First-principles data

With PET-OMat-S (machine-learned potential), we obtain for monoclinic AlZnPt₃Ca (P2/m) a volume per atom of 18 Å³ per atom. With DFT (r2SCAN), we obtain for orthorhombic NiRuMoW (Pmmm) a near-Fermi-level density of states (DOS, window half-width ≈ 0.2 eV) of 0.554 states/eV per atom, a ⟨v_F⟩ of 5.226 10⁵ m/s, a direction-averaged ω_p of 6.103 eV and a mean ρ_0 × λ over crystal directions of 8.260 10⁻¹⁶ Ω m². With mBEEF, we obtain for Ti2VAu (P4/mmm) a ⟨v_F⟩ of 3.299 10⁵ m/s. With DFT (r2SCAN), we obtain for monoclinic TiZr₂HfN₂ (Pm) a volume per atom of 15 Å³ per atom. With vdW-DF-cx, we obtain for tetragonal CuPdHfSi₂ (I4̄m2) a formation enthalpy of -0.6 eV per atom. Calculations on monoclinic HfS₂ (C2/m) with RS-DDH yield a calculated E_gap of 1.9 eV. Experimentally, HfS2 (P-3m1) has a band gap of 1.96 eV (n-type). Calculations on chalcopyrite BeGeN₂ ((001) biaxial strain, ε = +2.4%) with DFT (LDA) yield a strain energy of 10.48 meV per atom and a direction-averaged in-plane stress σ_ip (positive for tension) of 7.905 GPa. Calculations on monoclinic Sr₄RaBaS₆ (C2/m) with DFT-PBEsol yield an orientationally averaged effective hole mass (harmonic average) of 0.518 m_e, a Hill shear modulus of 30.11 GPa, a modulus of elasticity (Hill average) of 75.15 GPa, a highest Gamma-point phonon wavenumber of the calculated cell of 254.6 cm^-1, a RaSr₂S₃–BaSr₂S₃ mixing energy (P3̄m1 endmembers as reference) of 1.378 meV per atom and a Voigt-Reuss-Hill Poisson ratio ν_VRH of 0.248.